Computed values

According to ωB97M-V/SMD//B3LYP-D4, the reaction of OH⁻ with Ge(OGeH₃)(GeH₃)₂-GeH₃ in water breaking the Ge-Ge bond (cluster model of Ge under native GeOx) (explicit solvation by 3 extra waters, 1 molar etchant, direct channel, not via an adduct) (remark: this method missed its lab check; no saddle was found, so a constrained structure stands in for it) has an electronic energy of the first transition state relative to the separated reactants (Ge-O forms and Ge-Ge breaks) of 2.1 kJ/mol.